Calculated properties

Calculations on tetragonal Mg₃ZnO₄ (space group P4/mmm, no. 123) with PBEsol yield an atomic volume of 9.5 Å^3/atom.
With vdW-DF-C09, we obtain for trigonal MgGeO₂ (space group P3m1, no. 156) a CBM effective mass of 0.84 m₀.
With PET-OMAD-S (machine-learned potential), we obtain for monoclinic SnO₂ (space group C2, no. 5) (-2% biaxial strain in the (001) plane) a ΔE vs. the undeformed cell of 1.888 meV per atom and an average in-plane stress (σ_xx + σ_yy)/2 (tensile > 0) of -0.535 GPa.
With MACE-MPA-0 (machine-learned potential), we obtain for monoclinic Ta₃NbO₁₀ (space group Pm, no. 6) (remark: doubtful) an atomic volume of 14.3 Å^3/atom.
Calculations on trigonal Ga₅AlAs₃Sb₃ (space group P3m1, no. 156) (on the lattice of Ga5AlP3Sb3) with PBE yield a ⟨d_NN⟩ of 2.506 Å and a mean distance d_avg of the 4 nearest atoms from the As site of 2.488 Å.
With PET-OMAD-S (machine-learned potential), we obtain for TiMo3CN3 (space group P3m1) (-0.8% biaxial strain in the (0001) plane) an atomic volume of 9.7 Å^3/atom.
With PBE, we obtain for orthorhombic LiScCr₂O₄ (space group Pmmm, no. 47) a N(E) within ~0.4 eV of E_F of 0.420 states/eV per atom and a highest spin moment of any atom of 2.462 Bohr magnetons.
Calculations on hexagonal Mn₄HgPb (space group P6̄m2, no. 187) (+2.4% biaxial strain in the (10-10) plane) with SevenNet-0 (machine-learned potential) yield a ΔE vs. the undeformed cell of 5.917 meV per atom and an average in-plane stress (σ_xx + σ_yy)/2 (tensile > 0) of 2.194 GPa.
With HSE06@PBE, we obtain for ZrSi2O6 (space group C222) (on the lattice of GeSi2O6) a calculated smallest direct gap of 6.449 eV.
Calculations on Na2TaNbO6 (space group P4/mmm) with optB88-vdW yield a calculated E_gap of 1.67 eV.
Calculations on rock-salt SnP (space group Fm-3m) with r²SCAN+rVV10 yield an atomic volume of 21.2 Å^3/atom.
Calculations on trigonal SnPb₅Si₂ (space group P3m1, no. 156) with r2SCAN yield a N(E) within ~0.2 eV of E_F of 0.186 states/eV per atom.
With r2SCAN, we obtain for trigonal ZrSiC₂ (space group P3m1, no. 156) (remark: doubtful: it includes the strain energy of another functional's geometry) a ΔE_f of -0.17 eV per atom.
With GFN1-xTB (tight binding), we obtain for Ga5AlPAs5 (space group P3m1) an atomic volume of 23.4 Å^3/atom.
Calculations on orthorhombic Si₂N₂O (space group Cmc2₁, no. 36) (+3% biaxial strain in the (001) plane, other dimensions held) with MACE-MPA-0 (machine-learned potential) (remark: without LO-TO splitting) yield a maximum zone-center phonon frequency (no LO-TO splitting) of 956 cm⁻¹.
Calculations on HfZr2VO8 (space group Pmm2) with MACE-MPA-0 (machine-learned potential) yield an atomic volume of 11.2 Å^3/atom.